Simulation summary

formula, symmetry, case, functional, remark, result
Li2Ni2TiO5, "C2, #5", -, PBE+U, -, lattice constant a 5.159 Å; lattice constant b 14.54 Å; lattice constant c 5.190 Å; β of the conventional cell 111.5 °
TaMoSe2Te2, "P-6m2, #187", uniaxial [1-100] strain of -1.2%, rev-vdW-DF2, -, mean transverse strain 0.333 %
MgCd2ZnTe4, Cm, -, GLLB-SC, -, calculated band gap 2.00 eV
Bi2Br2ClI3, -, nanosheet, HSEsol, doubtful, ionization energy 7.48 eV